## electron-impact dissociative attachment of WO2I2 gas forming WO2I and I⁻
CCSD(T)//ωB97X-D3(BJ) results
remark: not checked against measurements; some of this molecule's thresholds have a large triples correction
thermochemical threshold energy at 0 K: 0.25 eV

## gas-phase dissociative electron attachment e⁻ + SnMe3(NMe2) → SnMe2(NMe2)⁻ + CH3
B2GP-PLYP-D3(BJ)//ωB97X-D3(BJ) results
remark: not checked against measurements
thermochemical threshold energy at 0 K: 1.06 eV

## gas-phase dissociative ionization e⁻ + Bi(vinyl)2 → Bi(vinyl)⁺ + C2H3 + 2 e⁻
ωB97M-V//ωB97X-D3(BJ) results
remark: not checked against measurements
thermochemical threshold energy at 0 K: 9.65 eV

## gas-phase dissociative electron attachment e⁻ + TaF5(NHMe2) → TaF5⁻ + HNMe2
B2GP-PLYP-D3(BJ)//ωB97X-D3(BJ) results
remark: not checked against measurements
thermochemical threshold energy at 0 K: 0.50 eV

## Cl⁻ formation from gaseous GeCl2(CO) by electron-induced ion-pair dissociation, leaving GeCl(CO)⁺
PBE0-D3(BJ)//ωB97X-D3(BJ) results
remark: not checked against measurements
thermochemical threshold energy at 0 K: 7.53 eV

## EI fragmentation ZrCl2(NH2)2 + e⁻ → [NH2]⁺ + ZrCl2(NH2) + 2e⁻ (gas phase)
B2GP-PLYP-D3(BJ)//ωB97X-D3(BJ) results
remark: not checked against measurements
thermochemical threshold energy at 0 K: 15.33 eV

## the gas-phase dissociative ionization e⁻ + TaO(OMe) → TaO + OCH3⁺ (rearranged) + 2 e⁻
CCSD(T)//ωB97X-D3(BJ) results
remark: not checked against measurements
thermochemical threshold energy at 0 K: 11.79 eV

## e + CuCl(pyridine) → CuCl⁻ + pyridine (dissociative attachment, gas phase), py: pyridine
PBE0-D3(BJ)//ωB97X-D3(BJ) results
remark: not checked against measurements
thermochemical threshold energy at 0 K: 0.54 eV

## gas-phase dissociative ionization e⁻ + Ru(MeCp) → Ru⁺ + MeCp + 2 e⁻
CCSD(T)//ωB97X-D3(BJ) results
remark: not checked against measurements; a large triples correction; an atom's spin-orbit lowering may be too small
thermochemical threshold energy at 0 K: 10.62 eV

## gas-phase dissociative electron attachment e⁻ + n-C4H10 → C2H5⁻ + C2H5, parent molecule: butane
r²SCAN-D4//ωB97X-D3(BJ) results
remark: not checked against measurements
thermochemical threshold energy at 0 K: 3.72 eV

## gas-phase dissociative ionization e⁻ + AlH2(SMe) → AlH2⁺ + SMe + 2 e⁻
B2GP-PLYP-D3(BJ)//ωB97X-D3(BJ) results
remark: not checked against measurements
thermochemical threshold energy at 0 K: 10.91 eV

## process RhH(PF3)(g) + e⁻ → Rh(PF3)(g) + H⁺(g) + 2e⁻
PBE0-D3(BJ)//ωB97X-D3(BJ) results
remark: not checked against measurements
thermochemical threshold energy at 0 K: 16.30 eV

## gas-phase dissociative electron attachment e⁻ + MoMeF2 → MoF2 + CH3⁻
PBE0-D3(BJ)//ωB97X-D3(BJ) results
remark: not checked against measurements
thermochemical threshold energy at 0 K: 2.69 eV

## fragmentation of a free CuF molecule into Cu⁺ + F⁻ by inelastic electron scattering
PBE0-D3(BJ)//ωB97X-D3(BJ) results
remark: not checked against measurements
thermochemical threshold energy at 0 K: 8.71 eV

## gas-phase dissociative ionization e⁻ + P(tBu) → P + tBu⁺ + 2 e⁻
B2GP-PLYP-D3(BJ)//ωB97X-D3(BJ) results
remark: not checked against measurements
thermochemical threshold energy at 0 K: 9.08 eV

## gas-phase EI fragmentation Rh(O2CH)2 + e⁻ → [O2CH]⁺ (rearrangement ion) + Rh(O2CH) + 2e⁻
B2GP-PLYP-D3(BJ)//ωB97X-D3(BJ) results
remark: not checked against measurements
thermochemical threshold energy at 0 K: 11.38 eV

## the gas-phase dissociative ionization e⁻ + MoCp(CO)2(NO) → MoCp(CO)(NO)⁺ + CO + 2 e⁻
r²SCAN-D4//ωB97X-D3(BJ) results
remark: not checked against measurements; the double hybrid and the other functionals disagree
thermochemical threshold energy at 0 K: 9.47 eV

## gas-phase ion-pair formation e⁻ + InH3(OMe2) → InH3⁻ + Me2O⁺ + e⁻
r²SCAN-D4//ωB97X-D3(BJ) results
remark: not checked against measurements
thermochemical threshold energy at 0 K: 9.39 eV

## gas-phase dissociative electron attachment e⁻ + CF3C≡CF → CF3CC⁻ + F, parent molecule: tetrafluoropropyne
r²SCAN-D4//ωB97X-D3(BJ) results
remark: not checked against measurements
thermochemical threshold energy at 0 K: 1.70 eV

## gas-phase negative ion formation via e⁻ + VF5 → VF4⁻ + F
B2GP-PLYP-D3(BJ)//ωB97X-D3(BJ) results
remark: not checked against measurements
thermochemical threshold energy at 0 K: -0.27 eV

## H⁻ formation from gaseous AsH3 by electron-induced ion-pair dissociation, leaving AsH2⁺
B2GP-PLYP-D3(BJ)//ωB97X-D3(BJ) results
remark: not checked against measurements
thermochemical threshold energy at 0 K: 11.87 eV

## dissociative electron attachment to gas-phase SnCl(NH2) producing SnCl⁻ and NH2
CCSD(T)//ωB97X-D3(BJ) results
remark: not checked against measurements
thermochemical threshold energy at 0 K: 1.91 eV

## EI fragmentation BF(NH3) + e⁻ → [NH3]⁺ + BF + 2e⁻ (gas phase)
PBE0-D3(BJ)//ωB97X-D3(BJ) results
remark: not checked against measurements
thermochemical threshold energy at 0 K: 10.09 eV

## the gas-phase ion-pair formation e⁻ + WOCl → WO⁺ + Cl⁻ + e⁻
ωB97M-V//ωB97X-D3(BJ) results
remark: not checked against measurements
thermochemical threshold energy at 0 K: 8.91 eV